First-principles data

* amorphous InGaZnO4 of low density (5.24 g/cm³), O atom (bonded to 1 In, 1 Ga and 1 Zn; 3.61 Å from the defect) at an O vacancy (charge +2; the missing O was bonded to 2 In and 2 Zn; nearest metals Zn at 2.3 Å, Zn at 3.1 Å, In at 3.1 Å and In at 3.2 Å): LAK on r2SCAN geometries (remark: such values missed their lab check; a learned potential made the glass) ¹⁷O NMR quadrupolar coupling parameter C_Q -4.55 MHz
* amorphous In-Ga-Zn oxide (In:Ga:Zn = 2:1:1), O atom (bonded to 3 Ga; 3.34 Å from the defect) at an O vacancy (charge 0; the missing O was bonded to 2 Ga and 1 Zn; nearest metals Ga at 1.4 Å, Ga at 1.5 Å, Zn at 2.1 Å, Ga at 2.8 Å and Ga at 3.7 Å): LAK on r2SCAN geometries (remark: such values missed their lab check; a learned potential made the glass) ¹⁷O NMR quadrupolar coupling parameter C_Q 5.57 MHz
* amorphous In-Zn oxide (In:Zn = 1:3), O atom (bonded to 4 Zn; 3.37 Å from the defect) at interstitial H (charge +1; as a hydroxyl; nearest metals Zn at 2.5 Å, Zn at 2.5 Å, Zn at 2.6 Å, Zn at 2.6 Å and Zn at 2.6 Å): HSE06 on r2SCAN geometries (remark: such values missed their lab check; a learned potential made the glass; includes a lasting rearrangement of the glass) ¹⁷O NMR quadrupolar coupling parameter C_Q 4.60 MHz
* amorphous multicomponent oxide with In, Ga and Zn cations in a mole ratio of 4:1:1, O atom (bonded to 2 In and 1 Ga at 1.80 to 2.14 Å), defect-free, quenched sample 4: HSE06 on r2SCAN geometries (remark: such values missed their lab check; a learned potential made the glass) ¹⁷O NMR quadrupolar coupling parameter C_Q 5.11 MHz